{"compound": "ordered In0.75Ga0.25Se", "space_group": "P3m1", "system": "-0.8% uniaxial strain along [11-20]", "method": "PET-OMat-S+D3(BJ) (machine-learned potential)", "strain energy [meV per atom]": 0.326, "uniaxial stress (tension positive) [GPa]": -0.479}
{"compound": "Ni7Rh", "space_group": "Fm-3m", "system": "-2.4% biaxial strain in the (001) plane, other dimensions held", "method": "LDA", "strain energy [meV per atom]": 22.32, "average in-plane normal stress (+ tensile, − compressive) [GPa]": -15.09}
{"compound": "GeHf2", "space_group": "I4/mcm", "system": "-1.6% biaxial strain in the (110) plane", "method": "PBEsol", "remark": "doubtful", "strain energy [meV per atom]": 9.029}
{"compound": "As2La4SSe2", "space_group": "C2/m", "system": "+1% uniaxial strain along [010]", "method": "CHGNet 0.3.0 (machine-learned potential)", "strain energy [meV per atom]": 0.389, "uniaxial stress (tension positive) [GPa]": 0.397}
{"compound": "BaN2Zr", "space_group": "R-3m", "system": "+1.6% biaxial strain in the (10-10) plane, other dimensions held", "method": "MACE-MPA-0 (machine-learned potential)", "strain energy [meV per atom]": 7.735, "average in-plane normal stress (+ tensile, − compressive) [GPa]": 4.542}
{"compound": "AuO2Sr", "space_group": "C2/m", "system": "-1.5% uniaxial strain along [010], other dimensions held", "method": "PBEsol", "strain energy [meV per atom]": 2.205, "uniaxial stress (tension positive) [GPa]": -2.760}
{"compound": "rock-salt ZnO", "space_group": "Fm-3m", "system": "-0.5% uniaxial strain along [111]", "method": "PBEsol", "strain energy [meV per atom]": 0.139, "uniaxial stress (tension positive) [GPa]": -1.094}
{"compound": "Ni5Pd5Ta2", "space_group": "Pmmm", "system": "-1% uniaxial strain along [010]", "method": "PET-OMat-S (machine-learned potential)", "strain energy [meV per atom]": 0.667, "uniaxial stress (tension positive) [GPa]": -1.562}
{"compound": "tetragonal BaMoO4", "system": "+3% biaxial strain in the (001) plane, other dimensions held", "method": "r2SCAN", "strain energy [meV per atom]": 11.88, "average in-plane normal stress (+ tensile, − compressive) [GPa]": 3.811}
{"compound": "ordered Mg0.25Hg0.75Se", "space_group": "Pc", "system": "+1% uniaxial strain along [001]", "method": "PET-OMAD-S (machine-learned potential)", "strain energy [meV per atom]": 0.330, "uniaxial stress (tension positive) [GPa]": 0.382}
{"compound": "beta-O2Te", "system": "+1.6% uniaxial strain along [001]", "method": "rev-vdW-DF2", "strain energy [meV per atom]": 0.236, "uniaxial stress (tension positive) [GPa]": 0.449}
{"compound": "delafossite ScCuO2", "space_group": "R-3m", "system": "+4.5% biaxial strain in the (0001) plane", "method": "r2SCAN", "strain energy [meV per atom]": 34.20, "average in-plane normal stress (+ tensile, − compressive) [GPa]": 9.174}